Calculated properties

We ran r2SCAN+U on MnFe3F12 in C2/c and found that its shear modulus of elasticity is 31 GPa and its Young's modulus E is 68 GPa.

When B$_{2}$N$_{2}$Se in P2, No. 3 is calculated with r2SCAN meta-GGA, the magnetization M is 0.00 μ_B/atom.

We ran r2SCAN+DMFT at 600 K with a fixed double counting on AlC$_{4}$Mn$_{2}$MoTi$_{2}$ in P$\bar{6}$m2, No. 187 (double counting: fixed, bands: r2scan, kelvin: 600) and found that its proportion of states on the magnetic ions at the poorer edge of the DMFT band gap, defined as 0 if the gap is absent or set by a broad band is 0.00 %.

When AlCu$_{2}$FeO$_{5}$ in P$\bar{1}$, No. 2 is calculated with r2SCAN+U, the maximum local magnetic moment is 3.94 μB and the energy of the lowest non-ferromagnetic order relative to the ferromagnetic state is -48 meV per magnetic atom.

When Al$_{6}$O$_{12}$W in R$\bar{3}$, No. 148 is calculated with a learned potential, at 300 K with vibrations, on a structure that the potential relaxed and DFT didn't, the MLIP atomic volume at room temperature with phonon contributions is 8.89 Å³ per atom.

We ran r2SCAN meta-GGA on SrZn2O(TeO3)2 in R32 and found that its magnetization M is 0.00 μ_B/atom.

We ran r2SCAN meta-GGA on GeIr$_{2}$Pd in Cm, No. 8 and found that its V/N is 15.0 Å³ per atom.

When Mn$_{2}$Ni$_{2}$SbSi in I$\bar{4}$2d, No. 122 is calculated with r2SCAN meta-GGA, the V/N is 15.3 Å³ per atom.

We ran r2SCAN+rVV10 on a (111)-oriented BaCdSnTe$_{4}$ surface in Ama2, No. 40 and found that its surface energy is 0.42 J/m².

When CdGeNa$_{2}$S$_{4}$ in Pc, No. 7 is calculated with r2SCAN+rVV10, the E$_{f}$ is -0.93 eV atom⁻¹.

When AlFe$_{2}$O$_{6}$V in Pna2$_{1}$, No. 33 is calculated with r2SCAN+U, the E$_{f}$ is -2.31 eV atom⁻¹.

When HgO$_{7}$Sb$_{2}$Sr in Imma, No. 74 is calculated with G0W0 with the Bethe-Salpeter equation (from r2SCAN), the lowest direct exciton energy (G0W0+BSE) is 3.23 eV and the calculated exciton binding energy included in the optical gap is 0.22 eV.

When Sr2NiIrO6 in C2/m is calculated with r2SCAN+U, the density is 7.12 g cm⁻³ and the energy relative to competing phases is -38 meV/atom.

We ran r2SCAN+U on a (10$\bar{1}$0)-oriented FeNdO$_{3}$ surface in R$\bar{3}$c, No. 167 and found that its surface energy is 1.39 J/m².

When BiO$_{5}$ScSn in Pnma, No. 62 is calculated with r2SCAN+rVV10, the magnetization M is 0.00 μ_B/atom.

We ran r2SCAN meta-GGA on CoMnNaRbSe$_{3}$ in C2/m, No. 12 and found that its E$_{f}$ is -0.96 eV atom⁻¹.